Computed values

## thermal ALD of Rh on Rh(111) from RhH(PF3)4, then O2, then NH3, doses: 10 Pa for 2 s then 100 Pa for 10 s then 100 Pa for 10 s, with 5 s purges
a mean-field microkinetic model on optB88-vdW//rev-vdW-DF2 (worse than guessing on published processes) results
remark: this model missed its lab check; no growth of Rh, with solid RhO2 favoured; that may be false, as this functional puts deposition too far uphill; the precursor alone deposits more if its residues can form a compound
net growth per cycle (GPC) of Rh at 300 °C: 0.028 atoms/nm²